| Compound | System | Method | Remark | Free-surface segregation energy from a substitutional site in bulk Cu (negative if bound) (solute at its most stable site on either fracture surface) [eV] |
|---|---|---|---|---|
| Cu (fcc) sigma-9 (114)[1-10] symmetric tilt boundary containing F | solute coverage of one atom per 1.08 nm² | r2SCAN | not checked against measurements | -2.67 |